Task: estimate the rev-vdW-DF2 result for neutral Mo_W (next to 6 Se) in W3MoSSe7 [No. 8] (24-atom simulation cell, with respect to the elemental phases).
Answer: ΔE_f -0.39 eV

Q: What does r²SCAN give for neutral Va_Se (next to 1 Sn and 2 Ta) in a sheet of TaSn2Se6 (27-atom simulation cell, with respect to the elemental phases)?
A: The ΔE_f is 1.55 eV.

Task: estimate the BEEF-vdW result for Ti2C (100) [No. 62] (slab thickness = 19.8 Å).
Answer: computed energy band gap 0.00 eV

Q: What does HSE06 give for Fe2Co2Pd4As3P [No. 42]?
A: The computed energy band gap is 0.00 eV.

Q: What does PBEsol give for Sn5SSe4 [No. 12]?
A: The mean atomic volume is 25.7 Å3/atom.

Task: estimate the r²SCAN0 result for Ga substituting for Si in V2Si2O7 [C2/m] (1 in 6) (remark: doubtful).
Answer: computed max. energy gap near E_F 1.810 eV

Q: What does LAK give for Au_Pd in RuPdP [No. 216] (substitution level 1/8)?
A: The DOS near E_F (about ±0.4 eV) is 0.384 states/eV per atom.

Task: estimate the rev-vdW-DF2 result for neutral Va_Co (14-fold site) in RuCo2Ni3Al6 [No. 107] (24-atom simulation cell, with respect to the elemental phases) (remark: doubtful: it includes the strain energy of another functional's geometry).
Answer: ΔE_f 0.92 eV

Task: estimate the r²SCAN result for AuAlS2 [No. 13].
Answer: computed lowest direct bandgap 1.692 eV

Task: estimate the optB88-vdW result for the (100) surface of Ta2VRu5 [Pbam] (13.3 Å film).
Answer: DOS near E_F (about ±0.2 eV) 0.699 states/eV per atom

Task: estimate the HSE06 result for ZrCoZn4 [Pmma].
Answer: DOS near E_F (about ±0.4 eV) 0.331 states/eV per atom, G_VRH 52.80 GPa, modulus of elasticity (Hill average) 136.9 GPa and Poisson's ratio ν_H in the Hill approximation 0.296

Q: What does HSE06 give for neutral O_i in Mo4P3As5 [No. 8] (36-atom simulation cell, with respect to the elemental phases) (remark: doubtful: it includes the strain energy of another functional's geometry)?
A: The ΔE_f is -0.89 eV.

Q: What does r²SCAN give for a (100) thin film of ZrPd2Al5 (roughly 10 angstroms thick, using the ordered phase's crystallographic axes, outermost aluminum atoms replaced by gallium)?
A: The WF is 4.53 eV.

Q: What does r²SCAN give for Y2IrRh [No. 225]?
A: The DOS near E_F (about ±0.4 eV) is 0.377 states/eV per atom.

Q: What does r²SCAN give for the (11-20) surface of In5NP4 [R3m] (4.0 Å film)?
A: The valence band maximum below the vacuum level is 5.66 eV.

Task: estimate the r²SCAN result for KMnTe2 (100) [No. 119] (slab thickness = 6.4 Å).
Answer: WF 4.18 eV